At the r²SCAN level, an Ag-for-Pt substitution (next to 8 Ni and 4 Pt) in Ni3Pd2Pt2Fe3 (P4mm) (12.5% Ag doping) shows a DOS near EF (about ±0.4 eV) of 0.767 states/eV per atom, a spin polarization near the Fermi level of -57.40 %, a net spin magnetic moment per cell of 50.53 μ_B and a maximum spin magnetic moment on a single atom of 3.185 μ_B.